DFT results

1. w-aluminum nitride, B dopant on an Al site complexed with a missing N atom (B_Al–v_N), total spin moment of 1 μB in the +2 charge state and 0 μB in the +1 charge state: HSE (remark: such values missed their lab check) luminescence band width at 0 K for capture of an electron by the defect with charge +2 0.57 eV
2. 4H-silicon carbide (space group P6_3mc, #186), Mg dopant on a Si site complexed with a Ti dopant on a Si site (Mg_Si–Ti_Si), both defects at cubic (k) sites of the Si sublattice, net magnetic moment 2 μB when the charge is 0 and 1 μB when it is -1: HSE (remark: the spin is unsure; such values missed their lab check) luminescence band width at 0 K for capture of an electron by the defect with charge 0 0.33 eV
3. wurtzite GaN (space group P63mc), F on N's site next to Mn on Ga's site, net spin 4 μB at charge +2 and 5 μB at charge +1: HISS (remark: such values missed their lab check) luminescence band width at 0 K for capture of an electron by the defect with charge +2 0.53 eV